1. Pd2AuTl (P42/mmc): DFT-PBEsol electronic density of states near the Fermi level (within about 0.4 eV) 0.367 states/eV per atom
2. Na2VS2F (C2/m): PBEsol+SOC electronic density of states near the Fermi level (within about 0.4 eV) 0.437 states/eV per atom, largest local spin magnetic moment μ_spin 1.466 μB, magnitude of the largest atomic orbital magnetic moment 0.030 μB
3. SrCo3V4O12 (Im-3): DFT-PBEsol (remark: doubtful) electronic density of states near the Fermi level (within about 0.4 eV) 0.844 states/eV per atom, spin polarization near the Fermi level -26.20 %
4. SrCaMgAl7 (P-4m2), under an applied pressure of 8 GPa: DFT-PBEsol electronic density of states near the Fermi level (within about 0.4 eV) 0.259 states/eV per atom